Simulation summary

When orthorhombic KSr2TaO5 [Immm] is calculated with an independent-particle absorption spectrum (r2SCAN, shifted to HSE06's gap), the independent-particle birefringence Δn in the long-wavelength limit is 0.064, the polarization anisotropy of the absorption onset is 0.10 eV, the static refractive index in the independent-particle approximation is 1.88, the independent-particle electronic dielectric constant is 3.52, the absorption coefficient at 589 nm is 0.00 per μm and the birefringence Δn at 589 nm for a photon energy below the direct gap is 0.068.

When CuAu-ordered InAlAs2 is calculated with r2SCAN with independent particles and HSE06's gap, at long wavelengths, the independent-particle birefringence Δn in the long-wavelength limit is 0.015 and the static refractive index in the independent-particle approximation is 3.03.

When orthorhombic Ba2Cu3O5 [Cmmm] is calculated with r2SCAN+U with independent particles and r2SCAN+U's gap, at long wavelengths, the independent-particle birefringence Δn in the long-wavelength limit is 0.890 and the static refractive index in the independent-particle approximation is 2.53.

When monoclinic Mg2ZnS3 [Cc] is calculated with r2SCAN with independent particles and HSE06's gap, at long wavelengths, the independent-particle birefringence Δn in the long-wavelength limit is 0.005 and the static refractive index in the independent-particle approximation is 2.07.

We ran r2SCAN+U with independent particles and r2SCAN+U's gap, at long wavelengths on triclinic Mg9V10O24 [P-1] and found that its independent-particle birefringence Δn in the long-wavelength limit is 0.119 and its static refractive index in the independent-particle approximation is 2.15.